DFT results

When antifluorite Na2Se (ion: Na, by: vacancy, directions: 1) is calculated with a search for hops corrected in HSE06 (with a learned potential, which alone relaxed some or all structures), the activation energy for sodium migration by the vacancy mechanism along the most favourable path, calculated with HSE06 is 0.30 eV.